[the study of doping limits (r2SCAN, against HSE06's band edges)] LaHf₃N₅ (lanthanum hafnium nitride) (space group Cmcm): E_pin(p-type) − E_VBM = 0.91 eV, CBM energy minus n-type Fermi-level pinning energy = -1.79 eV
[the study of doping limits (r2SCAN+rVV10, against HSE06's band edges)] YAgTe2 (space group C2/m): E_pin(p-type) − E_VBM = -0.02 eV, CBM energy minus n-type Fermi-level pinning energy = 0.85 eV
[the study of doping limits (r2SCAN, against HSE06's band edges)] Ga₂SnO₄ (gallium tin oxide) (space group Ama2): E_pin(p-type) − E_VBM = 1.07 eV
[the study of doping limits (r2SCAN, against HSE06's band edges)] Ba₂HgO₃ (barium mercury oxide) (space group R3̄m): E_pin(p-type) − E_VBM = 0.47 eV